Simulation summary

Crystal; Symmetry; Case; Functional; Remark; Defect formation enthalpy ΔH_f [eV]
monoclinic PbSn3S4; #6; neutral Pb interstitial (Pb_i), 32-atom cell, from the pure elements; MS1; doubtful: it includes the strain energy of another functional's geometry; 3.04
rhombohedral LaRh2CoGa4; #166; neutral Ga on the La site (Ga_La), 32-atom cell, from the pure elements; N12; doubtful: it includes the strain energy of another functional's geometry; 3.26
tetragonal Sc2AgGa; #123; neutral Ga vacancy (V_Ga), 32-atom cell, from the pure elements; DFT (r2SCAN); -; 1.95
tetragonal CaPtAuAl2; #129; neutral Al interstitial (Al_i), 30-atom cell, from the pure elements; DFT (PBEsol); doubtful: a label or description may not fit the structure that was computed; 1.09
orthorhombic V3GaN; #63; neutral Ga on the vanadium site (Ga_V) (site 2 of 2), 30-atom cell, from the pure elements; DFT (r2SCAN); -; 2.21
Sc8CN3S3; R-3m; neutral C-on-N antisite, 60-atom cell, from the pure elements; mBEEF; doubtful: it includes the strain energy of another functional's geometry; 2.12
cubic Ba2SnBiO6; #225; neutral Sn on the Bi site (Sn_Bi), 40-atom cell, from the pure elements; DFT (r2SCAN); -; -2.33
orthorhombic HfAgZn14; #38; neutral Zn vacancy (V_Zn) (next to 2 Ag, 2 Hf and 7 Zn), 32-atom cell, from the pure elements; optB88-vdW; doubtful: it includes the strain energy of another functional's geometry; 0.35
cubic Fr2PdH6; #225; neutral H vacancy (V_H), 36-atom cell, from the pure elements; DFT (r2SCAN); -; 0.90
Cu2Cr3SbSe8; R-3m; neutral Se vacancy (next to 3 Cr and 1 Cu), 28-atom cell, from the pure elements; PET-OMat-S (machine-learned potential); -; 2.21
orthorhombic LaIrZn; #62; neutral Zn vacancy (V_Zn), 24-atom cell, from the pure elements; rev-vdW-DF2; doubtful: it includes the strain energy of another functional's geometry; 1.57
triclinic SrPtAu11; #2; neutral H interstitial defect (H_i), 26-atom cell, from the pure elements; DFT (r2SCAN); -; 0.43